DFT results

Q: What does r2SCAN meta-GGA give for Er2Sc3S6 (C2/m) (remark: 4f moments left out)?
A: The net magnetization is 0.00 μ_B/atom.

Task: estimate the r2SCAN meta-GGA result for Hf2FeAl3 (R-3m, no. 166).
Answer: net magnetization 0.31 μ_B/atom

Task: estimate the r2SCAN+rVV10 result for InAlTe2 (I4/mcm, no. 140).
Answer: net magnetization 0.00 μ_B/atom

Task: estimate the r2SCAN+rVV10 result for antiperovskite La3SnC.
Answer: net magnetization 0.00 μ_B/atom